Sr₄PBr₅ (space group C2/m) by PBEsol => formation enthalpy -2.0 eV per atom